First-principles data

With RPBE ΔSCF on r2SCAN+rVV10 geometries, we obtain for a surface Ru atom (bonded to 9 Ru, and to C and W of the adsorbate; level with the adsorbate-free surface's top heavy atom) beside intact adsorbed W(CO)6 on clean Ru(0001) surface (coverage 0.99 per nm²) (remark: its lab check passed, but had no case like this; at best metastable, as a reacted form is lower) a Ru 3d5/2 BE (vs. E_F, one-point calibration to experiment) of 279.70 eV and a ΔE_B(Ru 3d5/2) relative to the substrate line of -0.30 eV.
With PBEsol ΔSCF on r2SCAN+rVV10 geometries, we obtain for a surface Ru atom (bonded to 6 Al and 4 Ru, and to F of the adsorbate; 0.1 Å above the adsorbate-free surface's top heavy atom) beside reacted SiMe3F (split into C2H6FSi (on Ru) and CH3 (on Ru)) on pristine RuAl (110) facet (coverage 1.00 per nm²) (remark: its lab check passed, but had no case like this; its calibration, in a metal, may not carry over; other products may be lower) a Ru 3d5/2 BE (vs. E_F, one-point calibration to experiment) of 278.74 eV.